Calculated properties

Within r2SCAN, P substituting for As in Zr3CAs (Cmcm) (1 in 6) is found to have a substitution energy of -0.32 eV.
A neutral K vacancy (6-fold site) in K2SnSeTe (P-1, no. 2) (30-atom cell, from the pure elements) was studied in r2SCAN, where its defect formation energy equals 2.41 eV.
Within MACE-MPA-0 (machine-learned potential), CoAgAl (I4mm) is found to have an elastic constant C44 of 67.44 GPa, a Poisson's ratio (Hill average) of 0.312, a longitudinal speed of sound in a polycrystal of 4.949 km/s, a transverse speed of sound in a polycrystal of 2.588 km/s and an elastic Debye temperature of 357.3 K.
Within r2SCAN, a Zr dopant on a Hf site (14-fold site) in Hf4O (C2/c, no. 15) (1 in 24) is found to have a lattice constant a of 6.438 Å, a lattice constant b of 11.19 Å, a lattice constant c of 5.079 Å, a mean distance from the doped site to its 2 nearest neighbours of 2.261 Å and a change in volume per atom of 0.215 %.
Within r2SCAN+rVV10, Ba3GaO5 (I4/mcm, no. 140) is found to have a density of states within about 0.4 eV of the Fermi level of 1.017 states/eV per atom.
Within PBEsol0, a neutral Rb vacancy (site 3 of 3) in Rb3KCu2P2 (Pm, no. 6) (32-atom cell) (remark: doubtful) is found to have a net spin moment of the cell of 1 μB.
A (010)-oriented surface of Ba3Au4Cu2 (C2/m, no. 12) (9.2 Å film) was studied in HSE06, where its work function equals 2.75 eV.
Within SCAN0, ZnMn2SnO6 (R3) (remark: doubtful) is found to have a computed widest gap near the Fermi level of 2.200 eV.